Q: What does r2SCAN+U+rVV10 give for FePdSbO5 in P2/m?
A: The maximum local magnetic moment is 4.02 μB, the magnetization is 0.00 T, the Fermi-level spin polarization magnitude is 0.00 % and the min(E_non-FM) − EFM is -30 meV per magnetic atom.

Task: estimate the r²SCAN result for Cu3MgRh2O6 in C2/m (remark: the magnetic order is undecided).
Answer: maximum local magnetic moment 0.11 μB, magnetization 0.06 T, Fermi-level spin polarization magnitude 45 % and min(E_non-FM) − EFM 1 meV per magnetic atom